DFT results

* Ag2CuPSe4 (space group I-4, No. 82), As substituting for Se (As_Se): r2SCAN, against HSE06's band edges defect's deepest level, from the nearer band edge 0.47 eV, dopant acceptor level above the valence-band top 0.81 eV